When the reaction Y-O + H2O → Y-OH + H-O of one molecule with one Y-O bond in Y2Si2O7 (amorphous) (at one 2.26 Å bond picked for a low product, with the attacked Y bonded to 8 O, and the leaving O to 1 Si and 2 Y at angles of 98° and 141° to the bond) is calculated with PBE0-D3(BJ) on r2SCAN+rVV10 geometries (remark: a learned potential made the glass), the computed Γ-point band gap of the cell before the molecule is introduced is 6.71 eV and the computed supercell band gap at Γ with the unreacted molecule nearby is 6.77 eV.

When the reaction Si-N + HF → Si-F + H-N of one molecule with one Si-N bond in Si4O5N2 (amorphous) (N bound to 3 Si is displaced from Si with 2 O and 2 N ligands, at a single representative 1.73 Å bond forming Si–N–Si angles of 131° and 131°) is calculated with PBE0-D3(BJ) on r2SCAN+rVV10 geometries (remark: a learned potential made the glass), the computed Γ-point band gap of the cell before the molecule is introduced is 6.07 eV and the computed supercell band gap at Γ with the unreacted molecule nearby is 6.18 eV.